Calculated properties

[rVV10] C6H8As2 [#14]: frequency of the lowest Γ-point optical mode (negative values denote imaginary frequencies) = 33.08 cm⁻¹
[r²SCAN] ZrB2C [R-3m], on the lattice of UB2C: frequency of the lowest Γ-point optical mode (negative values denote imaginary frequencies) = -90.44 cm⁻¹